At the LDA level, polar orthorhombic (Pca21) ZrO2 with Ga on 6.25% of the cation sites and compensating vacancies on 1.56% of the O sites ((111) film at +2% biaxial strain, one quasi-random Zr30Ga2O63 cell, single domain, axis 1 the long one and 3 along the polarization as counted from fluorite) (remark: not checked against measurements) shows a piezoelectric constant d33,f of a clamped film (along its normal) of 3.86 pm/V.

At the scalar-relativistic LDA level, an isolated pair of neutral Si and Mn atoms (lowest electronic state found, head-on collision, by centre-of-mass energy) (remark: not checked against measurements) shows a distance of closest approach (at 1 eV) of 1.577 Å, a distance of closest approach (at 3 eV) of 1.502 Å, a distance of closest approach (at 10 eV) of 1.338 Å, a distance of closest approach (at 30 eV) of 1.127 Å, a distance of closest approach (at 100 eV) of 0.889 Å and a distance of closest approach (at 300 eV) of 0.670 Å.